{"formula": "Ge₃Si₅", "sg": "P3m1", "case": "biaxial ε_∥ = -2%, (0001) plane", "xc": "MACE-MPA-0 (machine-learned potential)", "total energy per atom referenced to zero strain [meV atom⁻¹]": 10.63, "mean in-plane stress σ_∥ (positive = tensile) [GPa]": -4.058}
{"formula": "Al₂InN₃", "sg": "Immm", "case": "using the Sc₂InN₃ cell parameters", "xc": "DFT-PBE", "mean NN distance [angstrom]": 2.163, "average of the 6 shortest interatomic distances from the Al site [angstrom]": 2.249}